Computed values

monoclinic Na2In2SnO6 in C2/m, No. 12, element: Na, temperature: 600, vacancies: 2; PET-MAD, by classical dynamics; log10 Na self-diffusivity (or upper limit) in MD simulations with a universal machine-learned force field at T = 600 K and 2% Na-site vacancy concentration -6.52 cm²/s; log₁₀ Na-ion conductivity (or upper bound) at 600 K with 2% Na vacancies from MD with a universal interatomic potential -1.67 S/cm; activation energy of sodium self-diffusion with 2% vacancies on the sodium sublattice from molecular dynamics with a universal machine-learning interatomic potential 0.39 eV
Na4BaO3 in R-3, element: Na, temperature: 600, vacancies: 2; PET-MAD, by classical dynamics; log10 Na self-diffusivity (or upper limit) in MD simulations with a universal machine-learned force field at T = 600 K and 2% Na-site vacancy concentration -6.04 cm²/s; log₁₀ Na-ion conductivity (or upper bound) at 600 K with 2% Na vacancies from MD with a universal interatomic potential -0.75 S/cm
rhombohedral K3Na3La4O9 in R3m, No. 160, element: Na, temperature: 600, vacancies: 2; PET-MAD, by classical dynamics (remark: an upper limit); log10 Na self-diffusivity (or upper limit) in MD simulations with a universal machine-learned force field at T = 600 K and 2% Na-site vacancy concentration -5.55 cm²/s; log₁₀ Na-ion conductivity (or upper bound) at 600 K with 2% Na vacancies from MD with a universal interatomic potential -1.12 S/cm